DFT results

[r2SCAN+rVV10] clean Si(001)-2×1, with its top layer of As, neutral In atom on Si's site, 2.36 nm² cell (remark: includes a rearrangement of the surface): mean length of the In atom's bonds to the host (in the third atomic layer (under a dimer row)) = 2.52 Å